We ran SevenNet-0 (machine-learned potential) on SrAg2Ga in R-3m (+1.6% uniaxial strain along [1-100]) and found that its lowest optical phonon at the zone centre (negative if imaginary) is 52.96 cm⁻¹.